Calculated properties

Formula; Symmetry; Theory; E_form [eV atom⁻¹]; measured
BaMn2As2; I4/mmm; vdW-DF2; -0.67; -
beta-PbO2; P42/mnm; optB88-vdW; -0.97; formation enthalpy -0.9584 eV/atom (plattnerite, 298.15 K)
Ag2KSbS4; I-42m, no. 121; DFT-PBE; -0.38; -
CdI2-type vanadium(II) chloride; -; MACE-MPA-0 (a learned potential that was trained on PBE), at its own relaxed structure and not DFT's; -1.14; formation enthalpy -452 kJ/mol, or -1.562 eV/atom